Q: What does r2SCAN give for Mo3Fe3C (space group Fd-3m, No. 227)?
A: The site moments (Mo) is -0.04 μB.

Q: What does r2SCAN give for Mg3Cu4Zn2 (space group C2/m)?
A: The states at the Fermi level is 0.36 per eV per atom.

Q: What does r2SCAN give for ScCo4Sn2Ge4 (space group I-42m, No. 121)?
A: The absorption of a small sphere in water (400 to 700 nm) is 10 μm²/μm³ and the absorption of a small sphere in water (700 to 1350 nm) is 3.1 μm²/μm³.

Q: What does r2SCAN give for NbV6Mo5 (space group Cmmm, No. 65)?
A: The bulk modulus is 225 GPa.

Task: estimate the r²SCAN+rVV10 result for HoSbBr6 (space group C2) (remark: 4f levels left out).
Answer: energy above hull 9 meV/atom, density 4.71 g/cm³ and formation energy with spin-orbit coupling -1.378 eV/atom

Q: What does r2SCAN give for Sc2TiRh5B2 (space group P4/mbm, No. 127)?
A: The states at the Fermi level is 0.21 per eV per atom.

Q: What does r2SCAN give for NbZnGa (space group P4/nmm, No. 129)?
A: The nearest neighbours (Zn–Ga) is 2.56 Å and the nearest neighbours (Nb–Ga) is 2.61 Å.

Q: What does r2SCAN give for Ta6Nb5Al (space group Immm, No. 71)?
A: The width of hyperbolic range is 0.00 eV and the mean interband ε2 from 800 to 2500 nm is 78.

Q: What does r2SCAN give for ordered In0.75Ga0.25 (space group Cmcm, No. 63)?
A: The mean Bader basin volume (In) is 25.2 Å³ and the mean Bader basin volume (Ga) is 21.6 Å³.

Q: What does r²SCAN+rVV10 shifted to the HSE06 gap give for Ba2SrI6 (space group P-62m, No. 189)?
A: The onset of direct absorption at 1 per μm is 4.52 eV, the computed onset above band gap is 0.82 eV, the onset of direct absorption at 10 per μm is 5.15 eV, the direct absorption at 589 nm is 0.00 per μm and the efficiency of an ideal solar cell 0.5 μm thick by direct absorption is 0.1 %.

Q: What does r2SCAN give for Ca2Ru2Ge2C (space group C2/m)?
A: The reflectance (450 nm) is 47 %, the reflectance (550 nm) is 43 %, the reflectance (633 nm) is 43 % and the reflectance (650 nm) is 43 %.

Task: estimate the r2SCAN result for LiPSeS2 (space group C2/m, No. 12).
Answer: field gradient Vzz (Li) 0.153 ×10²¹ V/m², field gradient's asymmetry (Li) 0.18, quadrupole coupling size (Li) 0.148 MHz, highest NQR line (Li) 0.074 MHz, field gradient Vzz (P) -3.70 ×10²¹ V/m² and field gradient's asymmetry (P) 0.66

Q: What does HSE06 give for K2Zn3SnAs4 (space group Cm)?
A: The computed least direct gap is 0.23 eV, the computed band gap with spin-orbit coupling is 0.17 eV and the computed least direct gap with spin-orbit coupling is 0.17 eV.

Q: What does r2SCAN give for HfCuZn11 (space group C2/m, No. 12)?
A: The shear modulus is 65.7 GPa, the Young's modulus is 165 GPa, the Poisson ratio is 0.26, the density is 8.63 g/cm³, the hydrostatic bulk modulus is 113 GPa and the universal anisotropy index is 0.24.

Task: estimate the r²SCAN+rVV10 result for LaYbSe3 (space group Cmcm, No. 63).
Answer: field gradient Vzz (La) -7.01 ×10²¹ V/m², field gradient's asymmetry (La) 0.42, quadrupole coupling size (La) 34.9 MHz and highest NQR line (La) 7.34 MHz

Task: estimate the r2SCAN result for ScFe5 (space group F-43m).
Answer: log moment slope with log volume 1.00 and hydrostatic bulk modulus 127 GPa